Formula & Symmetry & Functional & ΔH$_{f}$ [eV/atom] \\
\hline
orthorhombic ThLa$_{3}$ & Pmmm, orthorhombic & r²SCAN & 0.0 \\